Calculated properties

We ran rev-vdW-DF2 on Cu(dmap)2 adsorbed on Al-terminated θ-CuAl2(001) precovered with 10.9 O per nm² (1.83 nm² cell, dmap: 1-dimethylamino-2-propoxide) (remark: the surface itself rearranges; the layer rearranges into a higher form than its reference, and a lower one may exist; an adsorbed state may be short-lived; it may split as it lands; the layer has a lower arrangement that the search missed) and found that its shortest adsorbate-to-substrate Cu–Al bond distance is 2.76 Å, its shortest adsorbate-to-substrate O–Al bond distance is 1.77 Å, its C–C bond length in the adsorbate is 1.53 Å, its longest C-O bond length in the adsorbate is 1.42 Å, its longest Cu-N bond length in the adsorbate is 2.32 Å and its longest C-N bond length in the adsorbate is 1.49 Å.